Simulation summary

1. dissociation of adsorbed SiHN(CH3)2 into adsorbed N(CH3)2 and SiH on the Si-terminated CoSi2(111) surface: rev-vdW-DF2 breaking N-Si bond distance at the TS 2.40 angstrom, abs(ν_imag) at the TS, rigid slab 78 cm⁻¹, total net Bader charge of the adsorbed species in the TS geometry -0.32 e, ZPE difference between transition state and initial state -0.04 eV